Simulation summary

A defect pair of the H interstitial and a native O interstitial in monoclinic HfO2 (net spin 1 μB at charge -2 and 0 μB at charge -3, in a metastable form at charge -3) was studied in HISS + one-dimensional multiphonon theory with HSE06 coupling (remark: one charge is never the lowest (negative U); the pair isn't bound at some charges; one vibration describes it poorly; the host also self-traps holes; other routes probably dominate; such values missed their lab check badly, and real capture can be far faster), where its σp (direct multiphonon, 300 K, q = -3) equals 2.4e-19 cm².

Within r2SCAN ΔSCF, an In atom (with a share of the trapped electrons; neighbours O at 2.06, 2.09 and 2.13 Å; nearest metal Zn at 2.76 Å; 1.78 Å from the defect) at an O vacancy (charge 0; the missing O was bonded to 1 In and 2 Zn; nearest metals Zn at 1.6 Å, Zn at 1.7 Å, In at 1.8 Å, Zn at 2.8 Å and In at 3.0 Å) in non-crystalline In–Ga–Zn oxide with [In]:[Ga]:[Zn] = 1:1:4 (remark: not checked against measurements; a learned potential made the glass) is found to have an EB(In 3d) − ⟨EB(In 3d, defect-free film)⟩ of -0.53 eV.

An O atom (bonded to 1 In, 1 Ga and 1 Zn; 3.43 Å from the defect) at an O vacancy (charge +2; the missing O was bonded to 1 In and 2 Ga; nearest metals Ga at 2.4 Å, In at 2.5 Å, Ga at 3.4 Å, In at 3.4 Å and Ga at 3.4 Å) in non-crystalline In–Ga–Zn oxide with [In]:[Ga]:[Zn] = 2:3:1 was studied in r2SCAN (remark: such values missed their lab check; a learned potential made the glass; includes a lasting rearrangement of the glass), where its C_Q(¹⁷O) equals 4.75 MHz and its EFG tensor asymmetry equals 0.11.

Within HSE06 ΔSCF on r2SCAN+rVV10 geometries, a C atom (bonded to 3 H and Hf) of intact adsorbed Hf(MeCp)2Me(OMe) on amorphous SiO2 with 4.1 F per nm² (coverage 0.69 per nm²) (remark: not checked against measurements; one small patch, and a learned potential made the glass; the surface is metastable, as it has a lower form; partly dissociated, with a bond stretched by over 18%) is found to have a core-level C 1s binding-energy shift (relative to C bonded to 3 H and Hf in gaseous Hf(MeCp)2Me(OMe)) of 0.35 eV.

A defect pair of Fe substituting for Ga and Mg substituting for Ga in alpha-GaN (charge 0, Cs symmetry, local vibrational mode: the 2nd highest of 3, in a phonon gap) was studied in RPBE at r2SCAN's lattice (remark: its lab check passed, but had no case like this), where its harmonic wavenumber equals 364 cm-1.

Within r2SCAN, V on Mo's site in amorphous MoN (mean over sites) (remark: a learned potential made the glass) is found to have a Bader charge on the V atom of 1.50 e, a Bader volume of V of 8.7 Å^3, a magnetic moment of V of 0.2 μ_B and a d_min(V–X), X = any neighbouring atom of 1.93 Å.

Within optB86b-vdW, monolayer PtSe2 on a polar monolayer of CuBiP2S6 (√3×√3 on 1×1 cells, rotated by 30°, the polar layer strained to fit, the polar layer's dipole away from PtSe2, which lies on its side without the Cu) (remark: not checked against measurements) is found to have an energy of the highest PtSe2 valence state with respect to the vacuum underneath the polar layer of -5.491 eV, a conduction band discontinuity, Ec(PtSe2) − Ec(polar layer) of 0.022 eV and a conduction band minimum of PtSe2 relative to the vacuum level below the polar layer of -4.203 eV.

Within rev-vdW-DF2, atomic I on Si-terminated NiSi2(111) with 6.1 I per nm² preadsorbed (1.15 nm² cell) is found to have a nearest surface Si distance from adsorbate I of 2.47 Å.

the reaction SiCl3CH3* → CH3* + SiCl3* on Si/Ti-terminated Ti5Si3(0001) was studied in r2SCAN+rVV10//rev-vdW-DF2 (remark: the same calculation in rev-vdW-DF2 missed its lab check; run without spin, with rev-vdW-DF2's change with spin added; the program warned about an electronic state; only an estimate, as no saddle converged), where its activation energy (Ea) relative to the adsorbed reactant state equals 0.34 eV and its saddle-point energy with respect to the gaseous reactant equals -0.77 eV.

A surface Ga atom (bonded to 5 O, and to O of the adsorbate; 1.7 Å below the adsorbate-free surface's top heavy atom) beside reacted HCOOH (split into CHO2 (on Ga) and H (on O)) on hydroxylated (010) surface of β-Ga2O3 with OH densities of 5.8 nm⁻² (terminal) and 5.8 nm⁻² (bridging) (coverage 0.73 per nm²) was studied in HSE06 ΔSCF on r2SCAN+rVV10 geometries (remark: its lab check passed, but had no case like this; other products may be lower), where its Ga 2p3/2 core-level shift with respect to the substrate line equals -0.03 eV.

Within r2SCAN+rVV10//rev-vdW-DF2, HCOO(ads) on Ir(111) precovered with cyclopentadienyl (Cp) groups at 1.9 per nm² (1.61 nm² cell) (remark: the same calculation in rev-vdW-DF2 missed its lab check on clean surfaces; the layer has a lower arrangement that the search missed; the clean surface's cell may differ in width) is found to have a ΔΔE_ads vs. clean surface (positive = weaker binding) of 0.02 eV.

In substituting for Hf near the a-HfO2/a-In3GaZn2O8 interface (0.7 Å into the amorphous HfO2 from interface 2, at a site bonded to 8 O) was studied in HSE06 (remark: one site in one model; a metastable level; includes a wider rearrangement of the stack; involves a charge at which the stack's own anions bond to each other; this method missed its lab check; includes rebonding), where its configuration-coordinate difference ΔQ between the +1 and 0 charge states equals 17.4 amu^½ Å.

Within r2SCAN, Hf on Zr's site next to interstitial H in monoclinic ZrO2 (P21/c) (charge +1) is found to have a Bader charge of one O atom 3.6 Å from the defect center (higher value of the 2 types at that distance) of -1.30 e, an atoms-in-molecules (AIM) charge of one oxygen atom 4.5 Å from the defect's center of -1.35 e and an atoms-in-molecules (AIM) charge of one oxygen atom 5.3 Å from the defect's center of -1.35 e.

Within HSE06-D3(BJ)//r2SCAN+rVV10, the etch reaction MgF2(s) + NH3(g) → MgF(NH2)(g) + HF(g) of solid MgF2 (P42/mnm) (remark: only r2SCAN+rVV10 has a lab check's verdict) is found to have an overall energy of reaction per atom etched of 5.49 eV.

Within r2SCAN on HSE06 geometries, Mn on Sn's site in rutile SnO2 (P42/mnm) (charge -1, spin 2, about C2h symmetry, nucleus: Sn with 6 O at 2.00 to 2.08 Å, 3.71 Å from the atom with the most spin, mean of 2 alike) is found to have a site spin magnetisation (Voronoi-cell integration) of 0.004 electrons.

the surface step Rh(CH2CHCH2)(CO)2* + O* → Rh(CH2CHCH2)(CO)* + CO2* on the (100) face of rhodium was studied in rev-vdW-DF2 (remark: the saddle is only one stage's, and another may be higher; DFT didn't follow the whole path), where its Rh-C bond length in the transition state (breaking bond) equals 2.30 Å, its d(C–O) at the transition state for the incipient bond equals 1.83 Å, its ν_imag of the transition state (magnitude, slab frozen) equals 435 cm-1, its net Bader charge of the adsorbate at the transition state equals -0.93 e and its ZPVE correction to the forward barrier height equals 0.01 eV.

Within HSE06, Os substituting for Ga in zinc-blende GaAs (F-43m) (charge 0, spin 1/2, about C3v symmetry, nucleus: Os with 4 As at 2.38 to 2.40 Å, part of the defect and with the most spin) (remark: sensitive to the k-mesh) is found to have a site spin magnetisation (Voronoi-cell integration) of 0.544 electrons, a l = 0 projected spin population in the atom's PAW sphere of 0.030 electrons, a p-orbital spin population in the atom's PAW sphere of 0.013 electrons, an integrated d spin density inside the atomic PAW sphere of 0.401 electrons and an atomic f spin population ρf (PAW sphere) of -0.002 electrons.

Within LC-ωPBE-D3(BJ)/SMD//B3LYP-D4, the aqueous cleavage of the Si-O bond of Si(OH)3-OSO2OH (a cluster model of SiO2 in sulfuric acid) by HO2⁻ (keeping its O-O bond) (3 further explicit waters, etchant at 1 mol/L, associative path) (remark: this method missed its lab check) is found to have a Gibbs free energy of the reactant complex relative to the separated reactants at 25 °C of -126.1 kJ mol⁻¹, a Gibbs free energy change at 25 °C from the separated reactants to transition state 1 (Si-O bond-forming step) of -87.2 kJ mol⁻¹, a free energy of intermediate 1 (adduct) at 25 °C with respect to the separated reactants of -92.3 kJ mol⁻¹, a ΔG(TS2, 2 H transfers) vs. separated reactants at 25 °C of -90.4 kJ mol⁻¹, a ΔG(IM2) relative to isolated reactants (adduct, T = 25 °C) of -91.1 kJ mol⁻¹ and a G_rel of the 3rd TS (Si-O bond-breaking step, T = 25 °C, zero at isolated reactants) of -79.8 kJ mol⁻¹.

Within r2SCAN+rVV10, a rearranged form of bare C54-TiSi2(001), after adsorbing 11.5 Br per nm² (1.57 nm² cell) (remark: a rebuilt layer, which a real surface needn't reach) is found to have a Bader charge before modification (mean), lifted surface Si bonded to 3 added Br of -0.29 e and an average Bader atomic charge after the modification, for lifted surface Si bonded to 3 of the added Br of 1.90 e.

interstitial Co in amorphous MgSiO3 (charge +3, mean over cells' lowest sites) was studied in r2SCAN (remark: a learned potential made the glass), where its Bader charge on the Co atom equals 1.69 e and its net magnetic moment (spin) equals 4 μ_B.

Within RPBE//rev-vdW-DF2, Al(CH2CHCH2)(CH3)* → Al(CH2CHCH2)* + CH3* on Al-terminated NiAl(100) (remark: this method puts whole depositions too far uphill) is found to have a reaction energy for separately adsorbed reactants and products of -0.25 eV.

Within RPBE//rev-vdW-DF2, SiH3Cl* dissociating into SiH3* and Cl* on Ni/Si-terminated NiSi (111) precovered with 1.9 1-dimethylamino-2-propoxide per square nanometre (1.54 nm² cell, dmap: 1-dimethylamino-2-propoxide) (remark: the layer has a lower arrangement that the search missed; the barrier may be too low, as DFT didn't follow the whole path) is found to have an activation energy of the reverse reaction from the separately adsorbed products of 1.19 eV and a saddle-point energy with respect to the gaseous reactant of 0.63 eV.

Within r2SCAN+rVV10, perovskite SrTiO3 with 1 Na for Sr and 1 Nb for Ti in 8 formula units (one quasi-random cell, stress-free, space group Cm) (remark: not checked against measurements) is found to have an effective coordination number (ECN) of sodium of 10.4, a maximum deviation of sodium from its ideal crystallographic position of 0.17 Å, a mean titanium–ligand distance of 1.947 Å, a min. Ti bond length of 1.862 Å, an effective coordination number (ECN) of titanium of 5.8 and a maximum deviation of titanium from its ideal crystallographic position of 0.13 Å.

An O atom (bonded to 2 Ga and 1 Zn; 2.90 Å from the defect) at an O vacancy with one H 2.8 Å away (charge -1; as H on metal; the missing O was bonded to 2 Ga and 1 Zn; the metals nearest to the vacant site are Ga at 1.5 Å, Ga at 1.5 Å, Zn at 2.6 Å, Ga at 3.5 Å and Zn at 3.5 Å) in amorphous gallium-zinc oxide (2:1 Ga:Zn) was studied in HSE06 on r2SCAN geometries (remark: such values missed their lab check; a learned potential made the glass; metals trap two of the electrons), where its C_Q(¹⁷O) equals 5.41 MHz.

interstitial H near the interface of Si2N2O on Si(001) (5.6 Å into the Si from interface 1, bonded to 2 Si at charge +1, bonded to 1 Si at charge -1) was studied in TASK (remark: one site in one model; a metastable level in HSE06; its depth differs with its charge; the same calculation in HSE06 missed its lab check), where its thermodynamic transition level ε(0/-1) relative to the Si valence band maximum equals 0.53 eV.

a Si dangling bond with three Si back-bonds in the near-interface region of Si(001) covered by SiO2, model 3 (0.8 Å into the Si from interface 2, total charge 0, reaction: Si• + HCl → Si-Cl + H) was studied in r2SCAN (remark: one path at one site in one model; the start was held apart, and is no minimum; the released atom ends up bonded, not free; may include a change elsewhere in the stack; not checked against measurements), where its energy of the reaction-path starting point relative to the neutral dangling bond and HCl at infinite separation equals 0.82 eV.

Within HSE06, Ir on Al's site in ScAl7N8 (Cm) (an ordered alloy, on the 2a site with 4 N neighbours at a mean 1.91 Å) is found to have a minimum Ir–N interatomic distance in charge state +2 of 1.88 Å, a distance of the Ir atom from the lattice site, charge +2 of 0.37 Å, a minimum Ir–N interatomic distance in charge state +1 of 1.96 Å, a distance of the Ir atom from the lattice site, charge +1 of 0.37 Å, a minimum Ir–N interatomic distance in charge state 0 of 2.00 Å and a distance of the Ir atom from the lattice site, charge 0 of 0.43 Å.

Within B3LYP-D4/C-PCM, the Si-Si bond oxidation intermediate of SiH(SiH3)2-SiH3 (cluster model of Si) with HO2⁻ in aqueous solution (6 further explicit waters, etchant at 1 mol/L, multistep oxidation; at this point: with the bond whole) is found to have a Si–Si_LG distance (LG: leaving group) of 2.356 Å.

the aqueous cleavage of the Si-N bond of Si(CH3)2(NH2)-NHSiH3 (a cluster model of SiCN) by H3PO4 with H3O⁺ (3 further explicit waters, etchant at 1 mol/L, its parts already together, an alternative to the lowest path found, associative path) was studied in r2SCAN-D4/SMD//B3LYP-D4 (remark: this method missed its lab check; rough, as a constrained structure stands in for a saddle; ωB97M-V's Si-N barriers are far below those from measured etch rates), where its Gibbs free energy of activation ΔG‡ at 25 °C for the greatest climb from the reactants or any previously reached minimum equals 38.7 kJ mol⁻¹.

The reaction I(g) → I(surface) on initially bare ZrN(100), after adsorbing 9.5 I per nm² (0.84 nm² cell) was studied in rev-vdW-DF2//r2SCAN+rVV10 (remark: not checked against measurements), where its average reaction energy from zero to this coverage equals -2.44 eV.

the aqueous cleavage of the Ga-O bond of Ga(OH)2(H2O)-OIn(OH)2(H2O) (a cluster model of an oxide of In, Ga, Zn or Sn, such as IGZO or ITO) by HCl (3 further explicit waters, etchant at 1 mol/L, its parts already together, a path on which the metal first binds the new group) was studied in ωB97M-V/C-PCM//B3LYP-D4 (remark: this method missed its lab check; the change with temperature is unreliable; the metal has fewer neighbors than in many solids, so may react far more easily than its film; the metal may hold too few waters; ωB97M-V's barriers on metals are below measured ones; forms with a further bridge, which can be much lower, were left out), where its log10 k (Eyring, per bond, k in s⁻¹, 80 °C, 1 M preassociated etchant) equals 8.6.

A defect pair of C substituting for N and C substituting for N in wurtzite AlN (P63mc) (charge +1, spin 1/2, about Cs symmetry, nucleus: N with 4 Al at 1.86 to 1.90 Å, 3.16 Å from the atom with the most spin, mean of 2 alike) was studied in HSE06 (remark: this charge is never the stable one), where its isotropic hyperfine parameter A_iso of ¹⁴N equals 4.52 MHz, its axial part b of the ¹⁴N hyperfine interaction (A∥ = a_iso + 2b) equals 1.33 MHz, its quadrupolar coupling constant CQ for nitrogen-14 equals -0.32 MHz, its asymmetry parameter of the electric-field-gradient (EFG) tensor equals 0.50, its site spin magnetisation (Voronoi-cell integration) equals 0.023 electrons and its l = 0 projected spin population in the atom's PAW sphere equals 0.002 electrons.